Calculated properties

trigonal InGa2Al3As6 (P3m1, no. 156) by PET-OMat-S (machine-learned potential) => average volume per atom 25 Å3/atom